Calculations on palladium (111) surface, bare before adsorption, with 3.8 × 10¹⁴ Cl atoms/cm² adsorbed (0.79 nm² cell) with r2SCAN+rVV10 (remark: from a provisional projection; its electronic state is in doubt; r2SCAN+rVV10's magnetism here may be an artefact) yield a ⟨ICOHP⟩ of the Cl–Pd bonds of an fcc-site Cl adatom bonded to 3 Pd of -1.61 eV and an average Cl-Pd bond order (ICOBI) for added Cl at an fcc hollow site bonded to 3 Pd of 0.24.